| Compound | Case | Theory | Remark | ¹⁷O QCC (C_Q) [MHz] | EFG asymmetry parameter η |
|---|---|---|---|---|---|
| a-InGaZnO4 at a low density of 5.53 g/cm³ | O atom (bonded to 2 In and 2 Zn; 2.95 Å from the defect) at an O vacancy holding one H (charge -1; as H on metal; the missing O was bonded to 1 In and 2 Ga; nearest metals Ga at 1.6 Å, In at 2.3 Å, Ga at 2.6 Å, Zn at 3.5 Å and Ga at 3.5 Å) | r2SCAN | such values missed their lab check; a learned potential made the glass; metals trap two of the electrons, and in HSE06 such forms are almost never as stable as charge +1; includes a lasting rearrangement of the glass | -4.13 | 0.33 |